W3Fe(110) (space group Fm-3m, #225), 8.7-Å-thick slab by DFT-PBE (remark: doubtful: it includes the strain energy of another functional's geometry) → surface formation energy 3.0 J/m2
manganese monoarsenide (MnAs) (space group Pnma, #62) by rev-vdW-DF2 (remark: doubtful: it includes the strain energy of another functional's geometry) → formation enthalpy -0.3 eV atom⁻¹; vs expt.: MnAs (P63/mmc): formation enthalpy = -59 kJ/mol (single crystal, 298.15 K)
Sc5GaN6 (space group C2/m) by PET-MAD-S 1.6+D3(BJ) (machine-learned potential) (remark: without LO-TO splitting) → highest Γ-point phonon frequency 673 1/cm
NiPtFeMn(11-20) (space group R3m, #160), 4.0-Å-thick slab by DFT-PBEsol (remark: not the ground state) → surface formation energy 2.3 J/m2
Ta3CN2 (space group R32, #155) by DFT (LDA) → formation enthalpy -1.4 eV atom⁻¹
TaTiSi4 (space group P2_1/m, #11) by DFT-PBEsol → DOS near EF (about ±0.4 eV) 0.413 states/eV per atom
Al4ScYN6 (space group Cm, #8) by DFT-PBE → formation enthalpy -1.2 eV atom⁻¹
NiAs-type chromium(II) telluride(11-20) (space group P6_3/mmc, #194), 6.1-Å-thick slab by hybrid DFT (HSE06) → theoretical band gap 0.0 eV; vs expt.: bulk CrTe (B8_1 (NiAs type), P63/mmc): band gap = 0 eV (metallic, no gap)